DFT results

Within r²SCAN+rVV10, CuRbSe$_2$Zn (Cmme) is found to have an average Bader volume of Rb of 27.9 Å3, an average Bader volume of Cu of 18.1 Å3, an average Bader volume of Zn of 13.8 Å3 and an average Bader volume of Se of 32.9 Å3.
Ba$_2$PaSb$_3$ (C2/m) was studied in r²SCAN+rVV10, where its average Bader volume of Ba equals 30.0 Å3, its average Bader volume of Pa equals 24.7 Å3 and its average Bader volume of Sb equals 47.4 Å3.
NSbSnY$_4$ (Cmcm) was studied in r²SCAN+rVV10, where its average Bader volume of Y equals 17.1 Å3, its average Bader volume of Sn equals 44.8 Å3, its average Bader volume of Sb equals 43.8 Å3 and its average Bader volume of N equals 15.3 Å3.
Zr4Mn4Si7 (I4/mmm) was studied in r²SCAN, where its average Bader volume of Zr equals 14.1 Å3, its average Bader volume of Mn equals 11.6 Å3 and its average Bader volume of Si equals 17.0 Å3.